Q: What does DFT-LDA give for LiIr2AuO6 (No. 146)?
A: The density of electronic states g(E) within roughly 0.2 eV on either side of the Fermi level is 0.624 states/eV per atom.

Task: estimate the PET-OMat-S (machine-learned potential) result for La4SnSe3 (I4/mmm) (-1.5% uniaxial strain along [110]).
Answer: V/N 30.2 Å^3/atom